Computed values

- fluorine-terminated m-HfO2(-111) with a F surface density of 18.3 nm⁻², ligand transfer F* + In(CH3)3 → CH3* + InF(CH3)2, which hands CH3 to a top Hf atom (originally bonded to 5 F and 3 O), 1.31 nm² supercell: r2SCAN+rVV10 (remark: the starting site has a lower form; the surface is metastable, as it has a lower form) Bader charge of the reacting Hf at the TS 2.79 e, Bader charge of the reacting F at the TS -0.74 e, Bader charge of the reacting In at the TS 1.37 e, Bader charge of the reacting C at the TS -0.53 e